* B2 MnZn: r²SCAN magnetization M 0.00 Bohr magnetons per atom
* orthorhombic MgCdSeS in Pca2₁, orthorhombic: G0W0 with spin-orbit coupling computed E_g 3.21 eV
* monoclinic GeSi₂O₆ in C2, monoclinic: r²SCAN density ρ 3.21 g/cc, E_hull (compound itself excluded from the hull) 29 meV atom⁻¹, cohesive energy per atom 5.95 eV atom⁻¹
* orthorhombic Tl₃Pb₄Bi in Pmna, orthorhombic: Meep, on r²SCAN+rVV10 contrast of the reticle's dense line/space pattern 94.6 %, mask's best-focus shift between two pitches 20.2 nm